DFT results

formula, symmetry, case, theory, result
La₅Pb₃, #193, -, r²SCAN, mass per unit volume 7.68 g/cm3; energy relative to the most stable decomposition products -7 meV per atom; cohesive energy Ec 4.26 eV per atom; N(EF) 0.51 per eV per atom
ZnIn9, C2/m, no spin, r²SCAN, mass per unit volume 7.24 g/cm3; cohesive energy Ec 2.27 eV per atom; N(EF) 0.449 per eV per atom
Ni₉H, #164, -, r²SCAN, mass per unit volume 9.10 g/cm3; energy relative to the most stable decomposition products 13 meV per atom; cohesive energy Ec 4.41 eV per atom; N(EF) 1.06 per eV per atom
LaTh₂PS₄, #33, -, r2SCAN+rVV10, mass per unit volume 6.71 g/cm3; cohesive energy Ec 6.33 eV per atom